Calculated properties

Within r2SCAN+rVV10, an F atom (bonded to Mo, and to Ti of the surface; one of 4 alike) of intact adsorbed MoF6 on bare TiN(100) (coverage 0.86 per nm²) is found to have a F-Mo bond distance of 2.06 Å, a F–Ti(surf) bond length of 2.01 Å and a z − z(top heavy atom of the adsorbate-free surface) of 2.0 Å.